With r2SCAN+rVV10, we obtain for an unsupported 12-cation-layer (101) slab cleaved from ferroelectric o-HfO₂ (Pca21) (bare slab, polar direction along c) (remark: not checked against measurements; includes the effect of the field from its faces' net charge; it may have no barrier to the lower form; only metastable) an excess stress per face along the cell's 5.01 Å edge (positive if tensile) of -3.58 N/m, an excess stress per face perpendicular to the cell's 5.01 Å edge (positive if tensile) of 2.48 N/m and a magnitude of the shear excess stress per face along the cell's 5.01 Å edge of 0.12 N/m.